Task: estimate the DFT-r2SCAN result for La2Au5Al3 in Ibam.
Answer: R at λ = 450 nm 49 %, R at λ = 550 nm 57 %, R at λ = 633 nm 64 % and R at λ = 650 nm 67 %

Task: estimate the DFT-r2SCAN result for Sc2MgZrRh4 in R-3m.
Answer: R at λ = 450 nm 36 %, R at λ = 550 nm 41 %, R at λ = 633 nm 54 % and R at λ = 650 nm 56 %

Task: estimate the DFT-r2SCAN result for Au4ZnGa in Cmc21.
Answer: R at λ = 450 nm 69 %, R at λ = 550 nm 73 %, R at λ = 633 nm 75 % and R at λ = 650 nm 75 %

Q: What does DFT-r2SCAN give for BaRhSn5 in P4/mmm?
A: The R at λ = 450 nm is 62 %, the R at λ = 550 nm is 63 %, the R at λ = 633 nm is 62 % and the R at λ = 650 nm is 62 %.